Computed values

PBEsol+D3(BJ) gives a neutral Se-on-Te antisite (site 5 of 5) in Sb4Te5Se (space group P1) (30-atom cell) a computed gap between filled and empty levels of 0.068 eV.
r2SCAN gives a neutral F vacancy (site 1 of 4) in BaCuF4 (space group Cmc21) (24-atom cell, from the pure elements) (remark: doubtful: it includes the strain energy of another functional's geometry) a formation energy of 3.25 eV.
PBE predicts that B_C (site 2 of 2) in ε-Fe2N-type W2C (1-in-9 replacement) has a substitution energy of -0.31 eV.
PBE predicts that the VCoCuAl(110) surface (space group P4mm, #99) (film 3.9 angstroms in thickness) has a magnetic moment of 0.00 μB/atom.
PBEsol predicts that the MoRu(11-20) surface (space group P-6m2, #187) (film 5.5 angstroms in thickness) has a work function of 4.44 eV.
PBEsol predicts that P_Si (next to 4 Si) in SiSn (space group P3m1, #156) (1-in-12 replacement) has a lattice constant a of 4.223 Å, a lattice constant c of 10.38 Å, a mean distance from the doped site to its 4 nearest neighbours of 2.454 Å and a change in volume per atom of -0.125 %.
PBE+D3(BJ) predicts that a sheet of Bi5SbSeTe8 (space group Cm) (1 layer) has a formation energy of -0.14 eV/atom.
r2SCAN gives MoSiC2 (space group P63mc, #186) a volume of 11.6 Å³/atom.
PBE predicts that Be_Ga⁰ in Be3Ga (space group P-6m2, #187) (48-atom cell, Be-rich growth conditions) (remark: doubtful: it includes the strain energy of another functional's geometry) has a formation energy of 0.54 eV.
Stillinger-Weber (force field) gives the Cd2Zn3S5(11-20) surface (space group R3m, #160) (film 7.8 angstroms in thickness) a surface energy of 1.04 J/m2.
PBE predicts that a 2D sheet of Mo2SeSTe2 (remark: doubtful) has an ionization potential of 4.61 eV.
PBE+D3(BJ) predicts that As_Se (site 3 of 4) in In2TeSe (space group P1, #1) (1-in-8 replacement) has a lattice constant a of 4.273 Å, a lattice constant b of 6.496 Å, a lattice constant c of 16.95 Å, a mean distance from the doped site to its 3 nearest neighbours of 2.728 Å and a change in volume per atom of -2.503 %.
PBEsol predicts that the CdBiS2Cl(001) surface (space group Pnma, #62) (film 18.8 angstroms in thickness) has a computed smallest direct gap of 0.946 eV.
r2SCAN gives the (010) surface of TiTaSi2 (space group P-6m2) (8.7 Å film) (remark: doubtful: it includes the strain energy of another functional's geometry) a surface energy of 1.94 J/m2.
r2SCAN gives WTiO4 (space group Pmn21, #31) a volume of 10.9 Å³/atom.
SevenNet-l3i5 (machine-learned potential) predicts that Y2ScInN4 (space group R-3m, #166) has a bulk modulus of 174 GPa.
PET-OMat-S (machine-learned potential) predicts that the MgFeF4(010) surface (space group Cmmm, #65) (film 10.2 angstroms in thickness) has a surface energy of 0.63 J/m2.
r2SCAN gives the Ta2VC3(001) surface (space group Immm, #71) (film 4.6 angstroms in thickness) a density of states within about 0.2 eV of the Fermi level of 0.666 states/eV per atom.
MACE-MPA-0 (machine-learned potential) gives the α-LiAlO2(11-20) surface (film 12.7 angstroms in thickness) a surface energy of 1.90 J/m2.
LDA gives Bi_Sn (site 1 of 2) in Sn3N4 (space group P31c, #159) (1-in-12 replacement) (remark: doubtful) a net spin moment of the cell of 0.379 μB and a largest spin moment on one atom of 0.095 μB.
RPBE+D3 gives C_P in Al3PAs2 (space group Imm2, #44) (1-in-5 replacement) (remark: doubtful: it includes the strain energy of another functional's geometry) a substitution energy of 2.24 eV.
LDA predicts that a (100) film of Ta3B2 (about 9 Å thick, with Nb for the outermost Ta) has a density of states within about 0.2 eV of the Fermi level of 0.573 states/eV per atom.
PBE+D3(BJ) gives Ga4AlAs3PSb (space group Cm, #8) (remark: doubtful: it includes the strain energy of another functional's geometry) a formation energy of -0.29 eV/atom.
MACE-MPA-0 (machine-learned potential) gives the KMnP(100) surface (space group P4/nmm, #129) (film 9.5 angstroms in thickness) (remark: not the ground state) a surface energy of 0.61 J/m2.